Simulation summary

Ca6SnBiN2 (space group Fm-3m) was studied in PBEsol, where its density of states within about 0.2 eV of the Fermi energy equals 0.462 states/eV per atom, its modulus of rigidity (Hill average) equals 44.49 GPa, its VRH-averaged elastic modulus E equals 106.6 GPa, its elastic stiffness constant C11 equals 114.1 GPa, its elastic stiffness constant C12 equals 31.17 GPa and its elastic stiffness constant C44 equals 46.62 GPa. As measured, TiO2 (rutile, P42/mnm) has a bulk modulus of 217.1 GPa. Within PBEsol, TiO2 (space group Pnma) is found to have a bulk modulus B of 72 GPa. tetragonal BaO2 (under biaxial strain of -2% in the (110) plane) was studied in vdW-DF-cx, where its strain energy equals 7.417 meV atom⁻¹ and its average in-plane stress (tensile positive) equals -3.813 GPa. Within PBE, Hf3S4Se2 (space group Cm) (remark: doubtful: it includes the strain energy of another functional's geometry) is found to have a formation energy from the elements of -1.56 eV per atom.